At the r2SCAN with semicore states level, the 24 Zn atoms in melt-quenched amorphous InGaZnO₄ (quench rate 270 K/ps) (pristine, quenched model 7) (remark: such values missed their lab check; a learned potential made the glass) shows a mean size of the quadrupole coupling C_Q of ⁶⁷Zn (over all) of 19.8 MHz, a mean size of the quadrupole coupling C_Q of ⁶⁷Zn (over the 15 bonded to 4 O) of 22.0 MHz and a mean size of the quadrupole coupling C_Q of ⁶⁷Zn (over the 7 bonded to 5 O) of 14.5 MHz.
At the PBE0-D3(BJ)//ωB97X-D3(BJ) level, gaseous ZrEt⁻ (triplet, anion of: ethylzirconium) (remark: the singlet is spin-contaminated, so the true gap is probably about twice this) shows an electronic energy of the singlet relative to the triplet of 0.24 eV.
At the RPBE level, P at the Σ5 (210)[001] symmetric tilt grain boundary in bcc Mo (one solute atom per 0.89 nm²) (remark: only its sign in r2SCAN was checked against measurements) shows a Rice-Wang change in the work of separation per solute atom (negative if embrittling) (solute left where the cleavage finds it) of -0.54 eV.
According to r²SCAN, an O vacancy capturing one H in amorphous Ga-Zn-O (Ga:Zn = 5:1) (averaged over sites, Fermi level at EC, chemical potentials from ½O₂ and ½H₂) (remark: a learned potential made the glass; not checked against measurements) has a formation energy (charge +1) of 4.00 eV and a formation energy (charge -1) of 4.68 eV.
At the r2SCAN on r2SCAN+rVV10 geometries level, a Cl atom (bonded to Ti of the surface) of reacted SiCl4 (split into Cl3Si (on Si and Ti) and Cl (on Ti)) on bare (001) surface of C54-TiSi₂ (0.64 nm⁻² coverage) (remark: the thin slab distorts; the surface is metastable, as it has a lower form; other products may be lower) shows a Bader charge of Cl (ground state) of -0.64 e, a Bader charge of Cl (with the core hole, counting its charge) of -0.01 e and an adsorbate's gain of Bader electrons with the core hole (which overstates the charge transfer) of 0.42.
According to r²SCAN, Ge in Fd-3m (in compression along [111], other stresses relaxed) has a true compressive stress (at 12% compressive strain) of 18.3 GPa, a true compressive stress (at 14% compressive strain) of 20.3 GPa, a true compressive stress (at 16% compressive strain) of 22.0 GPa, a true compressive stress (at 17.4% compressive strain) of 22.3 GPa, a true compressive stress (at 18% compressive strain) of 22.3 GPa and a true compressive stress (at 19% compressive strain) of 21.8 GPa.
At the ωB97M-V//ωB97X-D3(BJ) level, gaseous Si(SiMe3)F (name: fluoro(trimethylsilyl)silicon) (remark: not checked against measurements) shows an adiabatic electron affinity of 1.02 eV.
At the GGA-PBEsol level, Au in Fm-3m (in shear on (110) along [1-10], other stresses relaxed) (remark: not checked against measurements; so low a stress is rough, and there may be a later peak) shows an engineering shear strain at the peak stress of 14 %.
According to r2SCAN+rVV10, rutile-type TiO₂ with 1 Zn and 2 Ta substituted on the Ti sublattice per 8-formula-unit cell (lowest-energy ordering found, stress-free Imm2 structure, ideal rutile setting with a ≤ b) (remark: not checked against measurements; functionals disagree on whether it's polar; undoped rutile TiO2 comes out much too soft; includes local shifts around the defects) has a mean polar displacement of Ti along a of 0.019 Å, a mean polar displacement of Ti along b of 0.019 Å and a mean polar displacement of Ti along c of 0.000 Å.
At the transition-state theory on rev-vdW-DF2//r2SCAN+rVV10 (no better than guessing on published processes) level, the initial uptake of tetrakis(dimethylamido)hafnium after the inhibitor butanethiol (100 Pa; a full layer wherever it stays) on bare C54-TiSi₂(001) vs. a-HfO₂ (6.7 OH/nm²) (gas-phase precursor at a pressure of 10 Pa) (remark: this method missed its lab check on sticking probabilities; first steps on ideal surfaces, not a film's selectivity; one patch of a glass that a learned potential made; the limits are for a further step that takes 1 s or no time; the slab has a lower form; this approach missed its lab check on selectivity; uptake on HfO2 may be too low; uptake on TiSi2(001) is rough) shows a lower limit of log10 of the uptake rate on TiSi2(001) over that on HfO2 (150 °C) of -46.5, a lower limit of log10 of the uptake rate on TiSi2(001) over that on HfO2 (250 °C) of -39.5, a upper limit of log10 of the uptake rate on TiSi2(001) over that on HfO2 (150 °C) of -37.3 and a upper limit of log10 of the uptake rate on TiSi2(001) over that on HfO2 (250 °C) of -30.1.
At the harmonic transition-state theory on RPBE//rev-vdW-DF2 level, the surface reaction SiH₂OC(CF₃)(CHC(CF₃)(O))(ads) → hfac(ads) + SiH₂(ads) on Ir(111) (hfac: hexafluoroacetylacetonate) (remark: a pose with a barely broken bond is lower; further bonds break past the saddle) shows a log10 of the forward rate constant in s⁻¹ (200 °C) of 7.8, a log10 of the forward rate constant in s⁻¹ (300 °C) of 8.8 and a log10 of the forward rate constant in s⁻¹ (400 °C) of 9.4.
According to r²SCAN, the Σ3 (110) twist grain boundary in rock-salt HfN has a shortest Hf-Hf distance of 3.08 Å, a shortest Hf-N distance of 2.10 Å and a shortest N-N distance of 3.00 Å.